Computed values

- BaAgO2 (space group #123): phonons alone in PBEsol, at 300 K electron mean free path λ (300 K) 13.2 nm
- Nb2InC MAX phase (space group P63/mmc): phonons alone in PBEsol, at 300 K electron mean free path λ (300 K) 7.6 nm
- Ti2NbSb (space group P4/mmm): phonons alone in PBEsol, at 300 K electron mean free path λ (300 K) 5.3 nm
- BiSc3Te2 (space group #166): phonons alone in r2SCAN, at 300 K electron mean free path λ (300 K) 7.89 nm
- La2Pd15Ag2 (space group #166): phonons alone in r2SCAN, at 300 K electron mean free path λ (300 K) 3.7 nm, phonon contribution to the electrical resistivity at 300 K 58.73 μΩ·cm
- Ti4C3N (space group #166): phonons alone in PBEsol, at 300 K electron mean free path λ (300 K) 12.9 nm
- Zr3Al3C (space group #227): phonons alone in PBEsol, at 300 K electron mean free path λ (300 K) 1.8 nm
- ordered Hf0.25Zr0.75N (space group #164): phonons alone in PBEsol, at 300 K electron mean free path λ (300 K) 20.0 nm
- Pt2RhGe (space group #69): phonons alone in PBEsol, at 300 K electron mean free path λ (300 K) 2.8 nm
- La3ZnN (space group #62): phonons alone in PBEsol, at 300 K electron mean free path λ (300 K) 2.5 nm
- Sc2PdCu2 (space group #139): phonons alone in PBEsol, at 300 K electron mean free path λ (300 K) 10.3 nm
- ZrTa2C3 (space group #164): phonons alone in PBEsol, at 300 K electron mean free path λ (300 K) 6.1 nm
- Zr3O (space group #167): phonons alone in r2SCAN, at 300 K electron mean free path λ (300 K) 6.2 nm, phonon contribution to the electrical resistivity at 300 K 57.49 μΩ·cm
- AuCdSb (space group F-43m): the Boltzmann equation for a metal (on r2SCAN's electron-phonon coupling, with PBEsol's spin-orbit correction) electron mean free path λ (300 K) 9.0 nm, ρ_ph(300 K) from r2SCAN with any SOC correction 25.49 μΩ·cm, r2SCAN square-wire resistivity ρ (w = 8 nm, T = 300 K, any SOC correction included) 46.4 μΩ·cm, Drude momentum relaxation time of electrons at 300 K in r2SCAN, with any spin-orbit coupling correction included 10.0 fs, ρ_max/ρ_min over directions (r2SCAN, SOC-corrected where applicable) 1.00, phonon-limited resistivity at 300 K along the most conductive direction (r2SCAN, with any spin-orbit correction) 25.49 μΩ·cm
- Sc3Rh2Ga9 (space group #71): phonons alone in PBEsol, at 300 K electron mean free path λ (300 K) 6.9 nm
- ZrVP (space group #62): phonons alone in r2SCAN, at 300 K electron mean free path λ (300 K) 5.9 nm, phonon contribution to the electrical resistivity at 300 K 42.70 μΩ·cm